Computed values

compound & case & method & remark & shortest bond length Ru-O [Å] & longest bond length Ru-O [Å] & bond length Ru-Si (to the surface) [Å] & shortest bond length Ru-Ge (to the surface) [Å] & longest bond length Ru-Ge (to the surface) [Å] & height above the adsorbate-free surface's top heavy atom [Å] \\
\hline
Si0.5Ge0.5(100)-p(2×2) (clean, asymmetric-dimer model) & Ru atom (in O3Ru; bonded to 3 O, and to Si and 2 Ge of the surface) of reacted RuO4 (split into ORu (on Ge and Si), 2 × O (on Ge and Si) and O (on Si)), adsorption density 0.82 nm⁻² & r2SCAN+rVV10 & one random arrangement of the alloy; other products may be lower & 2.01 & 2.34 & 2.23 & 2.50 & 2.51 & -1.0 \\